Calculated properties

Formula; Symmetry; Case; Theory; Remark; Result
Ag (silver); Fm-3m; V replacing Ag at the coherent twin interface with (111) twin plane; PBEsol on r2SCAN geometries; not checked against measurements; "segregation energy at the site closest to the fault plane (negative = bound) 0.028 eV; E_seg at the most stable site near the fault, negative for binding 0.011 eV"
RuAl (ruthenium aluminide); Pm-3m; substitutional Co on the Al sublattice at an anti-phase boundary on (112), R = 1/2[11-1], after in-plane sliding away from the ideal structure; RPBE on r2SCAN geometries; not checked against measurements; segregation energy at the site closest to the fault plane (negative = bound) -0.678 eV
Ru (ruthenium); P63/mmc; Zn_Ru at the unstable stacking fault along the 1/3[-12-10] slip path on (10-10); RPBE on r2SCAN geometries; not checked against measurements; "segregation energy at the site closest to the fault plane (negative = bound) -0.369 eV; E_seg at the most stable site near the fault, negative for binding -0.501 eV"
ZnO (zinc oxide); P63mc; H interstitial at the (0001) I1 stacking fault, net charge +1 e; r2SCAN; not checked against measurements; minimum segregation energy over sites in the planar fault, for the side of the polar fault on which the defect has the lower energy, negative if bound to the fault -0.015 eV
AlAs; F-43m; interstitial Li at the intrinsic stacking fault on (111), charge +1; PBEsol on r2SCAN geometries; not checked against measurements; "minimum segregation energy over sites in the planar fault, for the side of the polar fault on which the defect has the lower energy, negative if bound to the fault 0.032 eV; minimum segregation energy over sites near the planar fault, for the side of the polar fault on which the defect has the lower energy, negative if bound to the fault -0.003 eV"
Rh (rhodium); Fm-3m; rhenium replacing rhodium at the intrinsic stacking fault on the (111) plane; r2SCAN; not checked against measurements; segregation energy at the site closest to the fault plane (negative = bound) -0.133 eV
Si-terminated NbSi2(10-12) with one Nb atom 0.7 Å below the surface replaced by Br; -; off-site relaxation of Br; r2SCAN+rVV10 on rescaled rev-vdW-DF2 geometries; "the same calculation in rev-vdW-DF2 missed its lab check on pure metals; a host atom moved far off its site; reference state: a host atom moved far off its site"; solute segregation energy (zero at the corresponding site 4.1 Å deep, negative where this site is more stable) -5.40 eV
TaSi2; P6222; Sc on Ta's site at the stacking fault on (0001), with a shift of 1/6[2-1-10]; r2SCAN; not checked against measurements; "segregation energy at the site closest to the fault plane (negative = bound) 0.170 eV; E_seg at the most stable site near the fault, negative for binding 0.115 eV; change in fault energy per 1% of sites, estimated for a dilute random solid solution 5.4 mJ/m²"
GaAs; F-43m; interstitial Cu at the antiphase boundary on (110), after sliding sideways from the ideal structure, charge +1; r2SCAN (VASP); not checked against measurements; segregation energy at the lowest-energy site in the fault (negative = bound) -0.116 eV
GaP (gallium phosphide); F-43m; tellurium replacing phosphorus at the intrinsic stacking fault on the (111) plane, net charge +1 e; PBEsol on rescaled r2SCAN geometries (VASP); "not checked against measurements; uncertain by about 0.005 eV from the potential step across the fault"; dopant segregation energy at the site closest to the fault plane, taken from the side of the polar fault with the lower dopant energy, negative values meaning segregation is favored -0.043 eV
Al (aluminum); Fm-3m; Pd replacing Al at the coherent twin interface with (111) twin plane; RPBE on rescaled r2SCAN geometries (VASP); not checked against measurements; "segregation energy at the site closest to the fault plane (negative = bound) 0.016 eV; E_seg at the most stable site near the fault, negative for binding -0.020 eV"
Cu; Fm-3m; Te on Cu's site at the coherent twin boundary on (111); RPBE on r2SCAN geometries; not checked against measurements; segregation energy at the site closest to the fault plane (negative = bound) -0.066 eV
Ge (germanium); Fd-3m; Al replacing Ge at the coherent twin interface with (111) twin plane, net charge -1 e; HSE06 on r2SCAN geometries (VASP); not checked against measurements; "segregation energy at the site closest to the fault plane (negative = bound) 0.005 eV; E_seg at the most stable site near the fault, negative for binding -0.002 eV"
Pt (platinum); Fm-3m; Pt-site V at the (111) ISF; r2SCAN; not checked against measurements; "segregation energy at the site closest to the fault plane (negative = bound) 0.013 eV; E_seg at the most stable site near the fault, negative for binding -0.037 eV"
NiAl (nickel monoaluminide); Pm-3m; substitutional Mg on the Ni sublattice at an anti-phase boundary on (112), 1/2[11-1] translation across the fault plane; r2SCAN; not checked against measurements; segregation energy at the site closest to the fault plane (negative = bound) -0.961 eV
W (tungsten); Im-3m; Bi replacing W at the coherent twin interface with (112) twin plane; RPBE on r2SCAN geometries; not checked against measurements; "segregation energy at the site closest to the fault plane (negative = bound) -0.427 eV; E_seg at the most stable site near the fault, negative for binding -0.596 eV"
Os (osmium); P63/mmc; Cd substituting for Os at the I2 intrinsic stacking fault on (0001); RPBE on r2SCAN geometries; "not checked against measurements; the reference site may not be converged"; segregation energy at the site closest to the fault plane (negative = bound) -0.904 eV
GaSb (gallium antimonide); F-43m; Fe replacing Ga at the coherent twin interface with (111) twin plane, rotational twin, charge state 0; PBEsol on r2SCAN geometries; not checked against measurements; segregation energy at the site closest to the fault plane (negative = bound) -0.026 eV
Si (silicon); Fd-3m; substitutional Sc on the Si site at the (111) extrinsic stacking fault, net charge -1 e; r2SCAN (VASP); "not checked against measurements; a lower structure may be missing"; segregation energy at the site closest to the fault plane (negative = bound) -0.146 eV
single B-for-Sc substitution in the terminating Sc plane of ScSi(010); -; axes c < a < b, B relaxes off the site; r2SCAN+rVV10 on rescaled rev-vdW-DF2 geometries; "the same calculation in rev-vdW-DF2 missed its lab check on pure metals; reference state: run without spin, though it may be magnetic"; solute segregation energy (zero at the corresponding site 4.8 Å deep, negative where this site is more stable) -0.71 eV
InAs (indium arsenide); F-43m; interstitial copper atom at a (110)-oriented antiphase boundary, translated along the interface relative to the ideal geometry, total charge +1; PBEsol on r2SCAN geometries; not checked against measurements; segregation energy at the lowest-energy site in the fault (negative = bound) -0.049 eV
ZnSe; F-43m; Co on Zn's site at the coherent twin boundary on (111), a rotation twin, charge 0; HSE06 on r2SCAN geometries; not checked against measurements; "segregation energy at the site closest to the fault plane (negative = bound) 0.011 eV; E_seg at the most stable site near the fault, negative for binding 0.000 eV"
SiC (silicon carbide); F-43m; thallium replacing silicon at the intrinsic stacking fault on the (111) plane, net charge -1 e; HSE06 on r2SCAN geometries (VASP); "not checked against measurements; uncertain by about 0.01 eV from the potential step across the fault"; "dopant segregation energy at the site closest to the fault plane, taken from the side of the polar fault with the lower dopant energy, negative values meaning segregation is favored 0.104 eV; minimum segregation energy over sites near the planar fault, for the side of the polar fault on which the defect has the lower energy, negative if bound to the fault -0.034 eV"
Al3Sc (scandium trialuminide); Pm-3m; substitutional Nb on the Sc sublattice at an anti-phase boundary on (111), 1/2[1-10] translation across the fault plane; RPBE on rescaled r2SCAN geometries (VASP); "not checked against measurements; the reference site may not be converged"; segregation energy at the site closest to the fault plane (negative = bound) -0.382 eV
Nb (niobium); Im-3m; Bi replacing Nb at the coherent twin interface with (112) twin plane, after a lateral shift from the ideal structure; r2SCAN; "not checked against measurements; the reference site may not be converged"; segregation energy at the site closest to the fault plane (negative = bound) -0.016 eV
CdTe (cadmium telluride); F-43m; Fe replacing Cd at the coherent twin interface with (111) twin plane, rotational twin, charge state +1; r2SCAN; not checked against measurements; dopant segregation energy at the site closest to the fault plane, taken from the side of the polar fault with the lower dopant energy, negative values meaning segregation is favored 0.004 eV
GaN (gallium nitride); F-43m; cadmium replacing gallium at the intrinsic stacking fault on the (111) plane, net charge -1 e; HSE06 on r2SCAN geometries; not checked against measurements; "dopant segregation energy at the site closest to the fault plane, taken from the side of the polar fault with the lower dopant energy, negative values meaning segregation is favored 0.108 eV; minimum segregation energy over sites near the planar fault, for the side of the polar fault on which the defect has the lower energy, negative if bound to the fault -0.017 eV"
substitutional Ti at the Si site 3.0 Å below the Co/Si-terminated CoSi(100) surface; -; -; RPBE on rescaled rev-vdW-DF2 geometries; the same calculation in rev-vdW-DF2 missed its lab check on pure metals; solute segregation energy (zero at the corresponding site 4.4 Å deep, negative where this site is more stable) -0.03 eV
Cl in place of one Ti atom in the top plane of the Si/Ti-terminated C54-TiSi2(131) surface; -; off-site relaxation of Cl, indices for a cell with a < b < c; r2SCAN+rVV10 on rescaled rev-vdW-DF2 geometries; "the same calculation in rev-vdW-DF2 missed its lab check on pure metals; metastable, as the impurity lies lower away from the site; reference state: a host atom moved far off its site; reference state: metastable, as a structure with a displaced host atom lies lower"; solute segregation energy (zero at the corresponding site 4.6 Å deep, negative where this site is more stable) -4.78 eV
InN (indium nitride); P63mc; nitrogen vacancy at the (0001) I2 stacking fault, net charge +1 e; HSE06 on r2SCAN geometries; not checked against measurements; "dopant segregation energy at the site closest to the fault plane, taken from the side of the polar fault with the lower dopant energy, negative values meaning segregation is favored 0.036 eV; minimum segregation energy over sites near the planar fault, for the side of the polar fault on which the defect has the lower energy, negative if bound to the fault -0.007 eV"
substitutional As on the Si site 0.6 Å below the Ni-terminated δ-Ni2Si(100) surface; -; As relaxes to an off-site position, axes chosen so that b < a < c; BEEF-vdW on rescaled rev-vdW-DF2 geometries; the same calculation in rev-vdW-DF2 missed its lab check on pure metals; solute segregation energy (zero at the corresponding site 3.5 Å deep, negative where this site is more stable) -1.31 eV
Mo (molybdenum); Im-3m; Fe replacing Mo at the coherent twin interface with (112) twin plane; PBEsol on r2SCAN geometries; not checked against measurements; "segregation energy at the site closest to the fault plane (negative = bound) -0.047 eV; E_seg at the most stable site near the fault, negative for binding -0.255 eV"